Simulation summary

| Crystal | System | Method | Remark | Result |
|---|---|---|---|---|
| Sb-doped 4H-SiC (P6₃mc, 1.3×10²¹ cm⁻³, 2.78% of C sites substituted) | periodic neutral impurity centers of 3m symmetry, hexagonal site with a first shell of 4 Si, pristine r2SCAN lattice vectors, non-SOC calculation | LAK on r2SCAN geometries | not checked against measurements; another form is close in energy, and other methods may prefer it | electron Fermi energy referenced to the conduction band edge 0.259 eV |
| heavily bismuth-doped 3C-SiC (F-43m, doping concentration 1.5×10²¹ cm⁻³, 3.12% C-site substitution) | periodic charge-neutral doping, pristine r2SCAN lattice constants, SOC not included | r²SCAN | not checked against measurements | height of the Fermi level above the conduction band bottom for rigid-band doping of the pure crystal to the same free-electron density 0.643 eV; Fermi-level DOS of the undoped crystal in the rigid-band approximation (RBA) at the same electron density n 4e+21 per eV per cm³ |
| β-Ga2O3 (space group C2/m) doped with 3.2×10²¹ cm⁻³ Ta (8.33% substitution on the Ga sublattice) | periodically repeated neutral dopants, site with 6 O neighbors, r2SCAN lattice constants of the pristine host, no SOC | HSE06 on r2SCAN geometries | not checked against measurements; dopant states pin the Fermi level, so the carrier count is an estimate | electron Fermi energy referenced to the conduction band edge 1.489 eV |
| Sn-doped GaAs (F-43m, 6.25% of Ga sites substituted, 1.4×10²¹ cm⁻³) | periodic charge-neutral doping, pristine r2SCAN lattice constants, SOC not included | LAK on r2SCAN geometries | not checked against measurements | height of the Fermi level above the conduction band bottom for rigid-band doping of the pure crystal to the same free-electron density 0.701 eV; Fermi-level DOS of the undoped crystal in the rigid-band approximation (RBA) at the same electron density n 8.1e+21 per eV per cm³ |
| heavily antimony-doped 3C-SiC (F-43m, doping concentration 1.8×10²¹ cm⁻³, 3.7% Si-site substitution) | periodic charge-neutral doping, pristine r2SCAN lattice constants, SOC not included | TASK on r2SCAN geometries | not checked against measurements | Fermi level referenced to the CBM in the charged, jellium-compensated undoped cell with as many conduction electrons 0.766 eV |
| P-doped Si3Ge (P-4m2) with 12.5% of the Ge sites substituted (1.5×10²¹ cm⁻³) | long-range-ordered alloy, regularly spaced neutral dopants, constrained to the pristine r2SCAN cell, no SO coupling | TASK on r2SCAN geometries | not checked against measurements; the sampled k-points may miss some valleys | Fermi level referenced to the CBM in the charged, jellium-compensated undoped cell with as many conduction electrons 0.622 eV |
| SiGe (F-43m) with Sb on 0.926% of the Si sites (2.2×10²⁰ cm⁻³) | ordered alloy, periodic array of neutral dopants, at the undoped r2SCAN lattice, no spin-orbit coupling | LAK on r2SCAN geometries | not checked against measurements | electron Fermi energy referenced to the conduction band edge 0.102 eV |
| SnO2 (P42/mnm) with P on 4.17% of the Sn sites (1.1×10²¹ cm⁻³) | periodic array of neutral dopants, at the undoped r2SCAN lattice, no spin-orbit coupling | HSE06 on r2SCAN geometries | not checked against measurements | electron Fermi energy referenced to the conduction band edge 1.378 eV |
| GaN (space group P63mc) with 1.39% O occupancy of the N sites (6.1×10²⁰ O atoms per cm³) | periodic charge-neutral doping, pristine r2SCAN lattice constants, SOC not included | LAK on r2SCAN geometries | not checked against measurements | electron Fermi energy referenced to the conduction band edge 0.905 eV |
| phosphorus-doped 4H-SiC (P6_3mc) with [P_C] = 7.6×10²⁰ cm⁻³ (1.56% of that sublattice) | periodic neutral impurity centers of 3m symmetry, hexagonal site with a first shell of 4 Si, pristine r2SCAN lattice vectors, non-SOC calculation | r²SCAN | not checked against measurements; another form is close in energy, and other methods may prefer it | electron Fermi energy referenced to the conduction band edge 0.301 eV |
| R3m InGaZnO4 with 11.1% of the Zn atoms replaced by W (1.4×10²¹ cm⁻³) | layered Ga/Zn ordering, periodically repeated neutral impurities of Cs symmetry, r2SCAN lattice of the pure host crystal, spin-orbit coupling not included | TASK on r2SCAN geometries | not checked against measurements | electron Fermi energy referenced to the conduction band edge 1.758 eV |
| Si3Ge (P-4m2) with P on 1.56% of the Ge sites (1.9×10²⁰ cm⁻³) | ordered alloy, periodic array of neutral dopants, at the undoped r2SCAN lattice, no spin-orbit coupling | TASK on r2SCAN geometries | not checked against measurements; the sampled k-points may miss some valleys | Fermi level referenced to the CBM in the charged, jellium-compensated undoped cell with as many conduction electrons 0.269 eV |
| InAs (F-43m) with S on 1.56% of the As sites (2.8×10²⁰ cm⁻³) | periodic array of neutral dopants, at the undoped r2SCAN+rVV10 lattice, no spin-orbit coupling | LAK on r2SCAN geometries | not checked against measurements; the sampled k-points may miss some valleys | electron Fermi energy referenced to the conduction band edge 1.080 eV |
| crystalline Si3Ge (P-4m2) with 7.5×10²⁰ cm⁻³ of Te impurities at 2.08% Si-site occupancy | ordered alloy, periodic array of neutral dopants, site beside 2 Si and 2 Ge, at the undoped r2SCAN lattice, site symmetry mm2, no spin-orbit coupling | r²SCAN | not checked against measurements; another form is close in energy, and other methods may prefer it | height of the Fermi level above the conduction band bottom for rigid-band doping of the pure crystal to the same free-electron density 0.539 eV; Fermi-level DOS of the undoped crystal in the rigid-band approximation (RBA) at the same electron density n 7e+21 per eV per cm³ |
| P-site-doped InP (F-43m) with 6.1×10²⁰ Se atoms per cm³ (3.12% of that sublattice) | ordered doping with neutral centers, lattice parameters constrained to undoped r2SCAN+rVV10 values, excluding spin-orbit coupling | TASK on r2SCAN geometries | not checked against measurements; the sampled k-points may miss some valleys | Fermi level referenced to the CBM in the charged, jellium-compensated undoped cell with as many conduction electrons 0.738 eV |
| ZnO (space group P63mc) with 2.08% H occupancy of the O sites (8.8×10²⁰ H atoms per cm³) | periodic dopant array, charge state q = 0, cell fixed to the undoped r2SCAN lattice, local symmetry 3m, no SOC | TASK on r2SCAN geometries | not checked against measurements; another form is close in energy, and other methods may prefer it | height of the Fermi level above the conduction band bottom for rigid-band doping of the pure crystal to the same free-electron density 0.979 eV; Fermi-level DOS of the undoped crystal in the rigid-band approximation (RBA) at the same electron density n 1.7e+21 per eV per cm³ |